Calculated properties

At the r²SCAN+rVV10 level, AlB2N3 (C2/m) (under 1 GPa pressure) shows a longest B bond length in the first coordination shell of 1.514 Å and a volumetric strain of -2.503 %.

According to GGA-PBEsol, FeB4 (Pnnm) (+3% biaxial strain in the (010) plane) has a longest B bond length in the first coordination shell of 2.147 Å and a (010) out-of-plane strain of -1.015 %.

According to GGA-PBE, MoCoB (Pnma) (ε_biax = +0.5% in the (010) plane) has a longest B bond length in the first coordination shell of 2.434 Å and a (010) out-of-plane strain of -0.475 %.

According to GGA-PBE, MoCo2B4 (Immm) (-1% [001] uniaxial strain) has a longest B bond length in the first coordination shell of 2.055 Å and a ⟨ε_⊥⟩ of 0.249 %.

At the r²SCAN level, Re3B (Cmcm) shows a longest B bond length in the first coordination shell of 2.245 Å.

According to GGA-PBEsol, InBAlN3 (P21) (-1.2% uniaxial strain along [010]) has a longest B bond length in the first coordination shell of 1.634 Å and a ⟨ε_⊥⟩ of 0.293 %.

According to r²SCAN+D3(BJ), B2NP (Cmm2) (under 3 GPa pressure) has a longest B bond length in the first coordination shell of 1.543 Å and a volumetric strain of -7.927 %.

According to PBE+D3(BJ), AlB3N4 (Pmm2) (under 2 GPa pressure) has a longest B bond length in the first coordination shell of 1.577 Å and a volumetric strain of -5.562 %.